Simulation summary

Compound & Space group & Theory & Remark & Result \\
\hline
spinel-type Li2MoO4 & - & r2SCAN & - & electron effective mass m* 2.38 m_0 \\
ordered Mg0.2Cd0.8Ag & No. 123 & PBE & - & electronic density of states near the Fermi level (within about 0.2 eV) 0.250 states/eV per atom \\
FeCoF4 & No. 65 & r2SCAN & doubtful: it includes the strain energy of another functional's geometry & E_form -2.32 eV per atom \\
PbBi2HfO6 & No. 25 & r2SCAN & doubtful & hole effective mass mh* harmonically averaged over directions 1.165 m_0 \\